SnGaSr<sub>2</sub> (P2<sub>1</sub>/m) was studied in r2SCAN, where its optical absorption per unit volume of a small spherical particle in water between 400 and 700 nm equals 14 μm²/μm³ and its optical absorption per unit volume of a small spherical particle in water between 700 and 1350 nm equals 5.2 μm²/μm³. ZrLaGe<sub>3</sub> (P6<sub>3</sub>/mmc) was studied in r2SCAN, where its optical absorption per unit volume of a small spherical particle in water between 400 and 700 nm equals 12 μm²/μm³ and its optical absorption per unit volume of a small spherical particle in water between 700 and 1350 nm equals 4.3 μm²/μm³. Within r2SCAN, Ca4RhAu2 (R-3m) is found to have an optical absorption per unit volume of a small spherical particle in water between 400 and 700 nm of 41 μm²/μm³ and an optical absorption per unit volume of a small spherical particle in water between 700 and 1350 nm of 6.8 μm²/μm³. Sn<sub>4</sub>Zr<sub>6</sub>Y (R-3m) was studied in r2SCAN, where its optical absorption per unit volume of a small spherical particle in water between 400 and 700 nm equals 16 μm²/μm³ and its optical absorption per unit volume of a small spherical particle in water between 700 and 1350 nm equals 6.7 μm²/μm³. Rh<sub>2</sub>Nb<sub>2</sub>Mg (P4/mbm) was studied in r2SCAN, where its optical absorption per unit volume of a small spherical particle in water between 400 and 700 nm equals 11 μm²/μm³ and its optical absorption per unit volume of a small spherical particle in water between 700 and 1350 nm equals 4.0 μm²/μm³. Within r2SCAN, Ca3MgZn (Cmcm) is found to have an optical absorption per unit volume of a small spherical particle in water between 400 and 700 nm of 41 μm²/μm³ and an optical absorption per unit volume of a small spherical particle in water between 700 and 1350 nm of 5.0 μm²/μm³. Ga<sub>2</sub>AgCa<sub>2</sub> (C2/m) was studied in r2SCAN, where its optical absorption per unit volume of a small spherical particle in water between 400 and 700 nm equals 25 μm²/μm³ and its optical absorption per unit volume of a small spherical particle in water between 700 and 1350 nm equals 6.3 μm²/μm³. Zn<sub>4</sub>Cu<sub>3</sub>Pd (P4/mmm) was studied in r2SCAN, where its optical absorption per unit volume of a small spherical particle in water between 400 and 700 nm equals 34 μm²/μm³ and its optical absorption per unit volume of a small spherical particle in water between 700 and 1350 nm equals 0.69 μm²/μm³. Zn<sub>6</sub>Zr<sub>2</sub>Hf (P6/mmm) was studied in r2SCAN, where its optical absorption per unit volume of a small spherical particle in water between 400 and 700 nm equals 18 μm²/μm³ and its optical absorption per unit volume of a small spherical particle in water between 700 and 1350 nm equals 6.7 μm²/μm³. Within r²SCAN+rVV10, Sc6SnTe5 (C2/m) is found to have an optical absorption per unit volume of a small spherical particle in water between 400 and 700 nm of 17 μm²/μm³ and an optical absorption per unit volume of a small spherical particle in water between 700 and 1350 nm of 14 μm²/μm³. Within r²SCAN+rVV10, Mg<sub>2</sub>GeBi (R3m) is found to have an optical absorption per unit volume of a small spherical particle in water between 400 and 700 nm of 8.0 μm²/μm³ and an optical absorption per unit volume of a small spherical particle in water between 700 and 1350 nm of 9.8 μm²/μm³. Within r2SCAN, La2Pd2SiAs (P-6m2) is found to have an optical absorption per unit volume of a small spherical particle in water between 400 and 700 nm of 18 μm²/μm³ and an optical absorption per unit volume of a small spherical particle in water between 700 and 1350 nm of 7.0 μm²/μm³. Within r2SCAN, ZnSrGe (P6<sub>3</sub>/mmc) is found to have an optical absorption per unit volume of a small spherical particle in water between 400 and 700 nm of 15 μm²/μm³ and an optical absorption per unit volume of a small spherical particle in water between 700 and 1350 nm of 3.3 μm²/μm³. Within r²SCAN+rVV10, BiSnInSr (Pmmm) is found to have an optical absorption per unit volume of a small spherical particle in water between 400 and 700 nm of 13 μm²/μm³ and an optical absorption per unit volume of a small spherical particle in water between 700 and 1350 nm of 2.8 μm²/μm³. Within r2SCAN, GaAg<sub>4</sub>Mg<sub>3</sub> (R-3m) is found to have an optical absorption per unit volume of a small spherical particle in water between 400 and 700 nm of 11 μm²/μm³ and an optical absorption per unit volume of a small spherical particle in water between 700 and 1350 nm of 4.7 μm²/μm³. In<sub>8</sub>La (I4/mmm) was studied in r2SCAN, where its optical absorption per unit volume of a small spherical particle in water between 400 and 700 nm equals 6.5 μm²/μm³ and its optical absorption per unit volume of a small spherical particle in water between 700 and 1350 nm equals 1.7 μm²/μm³.